Calculated properties

B1 magnesium oxide, C interstitial migration, path: the lowest for long-range travel, charge +4 by GGA-PBEsol (remark: not checked against measurements) → ΔP_min, lowest principal value of the transition-state elastic dipole tensor less the orientational average of the ground-state one (P > 0 for expansion) -8.3 eV, intermediate principal value of the saddle-point elastic dipole tensor relative to the orientation-averaged ground state (positive = expansive) 5.0 eV, largest principal value of the saddle-point elastic dipole tensor relative to the orientationally averaged ground-state dipole tensor (positive for lattice expansion) 18.0 eV
α-aluminum oxide [R-3c, No. 167], migration of the N_O–Vac_O pair, path: the lowest for long-range travel, charge +1 by GGA-PBEsol (remark: a rival form or path lies close; not checked against measurements) → ΔP_min, lowest principal value of the transition-state elastic dipole tensor less the orientational average of the ground-state one (P > 0 for expansion) 0.8 eV, intermediate principal value of the saddle-point elastic dipole tensor relative to the orientation-averaged ground state (positive = expansive) 10.3 eV, largest principal value of the saddle-point elastic dipole tensor relative to the orientationally averaged ground-state dipole tensor (positive for lattice expansion) 16.8 eV
α-quartz silica [P3221, No. 154], S interstitial migration, path: the lowest for long-range travel along one line, charge 0 by HSE06 (remark: a rival form or path lies close; not checked against measurements) → ΔP_min, lowest principal value of the transition-state elastic dipole tensor less the orientational average of the ground-state one (P > 0 for expansion) -5.0 eV, intermediate principal value of the saddle-point elastic dipole tensor relative to the orientation-averaged ground state (positive = expansive) -2.3 eV, largest principal value of the saddle-point elastic dipole tensor relative to the orientationally averaged ground-state dipole tensor (positive for lattice expansion) 0.9 eV
wurtzite ZnO [P63mc], Ca migration by the vacancy mechanism, path: the lowest for long-range travel within one plane, on Zn's site, paired with a vacancy of Zn, charge -2 by r²SCAN (remark: a rival form or path lies close; not checked against measurements) → ΔP_min, lowest principal value of the transition-state elastic dipole tensor less the orientational average of the ground-state one (P > 0 for expansion) -3.5 eV, intermediate principal value of the saddle-point elastic dipole tensor relative to the orientation-averaged ground state (positive = expansive) -1.6 eV, largest principal value of the saddle-point elastic dipole tensor relative to the orientationally averaged ground-state dipole tensor (positive for lattice expansion) 8.5 eV
HfZrO4 [Pc], Ga migration by the interstitial mechanism, an ordered alloy, path: the lowest for long-range travel along one line, charge +1 by r²SCAN (remark: a rival form or path lies close; not checked against measurements) → ΔP_min, lowest principal value of the transition-state elastic dipole tensor less the orientational average of the ground-state one (P > 0 for expansion) 4.1 eV, intermediate principal value of the saddle-point elastic dipole tensor relative to the orientation-averaged ground state (positive = expansive) 15.7 eV, largest principal value of the saddle-point elastic dipole tensor relative to the orientationally averaged ground-state dipole tensor (positive for lattice expansion) 18.6 eV
aluminum (Al) [Fm-3m, No. 225], migration of the Nb_Al–Vac_Al pair, path: the lowest for long-range travel by RPBE (remark: the same calculation in PBEsol missed its lab check) → ΔP_min, lowest principal value of the transition-state elastic dipole tensor less the orientational average of the ground-state one (P > 0 for expansion) -3.7 eV, intermediate principal value of the saddle-point elastic dipole tensor relative to the orientation-averaged ground state (positive = expansive) -1.5 eV, largest principal value of the saddle-point elastic dipole tensor relative to the orientationally averaged ground-state dipole tensor (positive for lattice expansion) 6.6 eV
alpha-gallium nitride, S interstitial migration, path: the lowest for long-range travel within one plane, charge 0 by r²SCAN (remark: a rival form or path lies close; not checked against measurements) → ΔP_min, lowest principal value of the transition-state elastic dipole tensor less the orientational average of the ground-state one (P > 0 for expansion) -4.8 eV, intermediate principal value of the saddle-point elastic dipole tensor relative to the orientation-averaged ground state (positive = expansive) -3.4 eV, largest principal value of the saddle-point elastic dipole tensor relative to the orientationally averaged ground-state dipole tensor (positive for lattice expansion) 6.3 eV
cubic diamond (carbon), N interstitial migration, path: the lowest for long-range travel, charge 0 by HSE06 (remark: the same calculation in r2SCAN missed its lab check) → ΔP_min, lowest principal value of the transition-state elastic dipole tensor less the orientational average of the ground-state one (P > 0 for expansion) -17.7 eV, intermediate principal value of the saddle-point elastic dipole tensor relative to the orientation-averaged ground state (positive = expansive) -11.5 eV, largest principal value of the saddle-point elastic dipole tensor relative to the orientationally averaged ground-state dipole tensor (positive for lattice expansion) 29.5 eV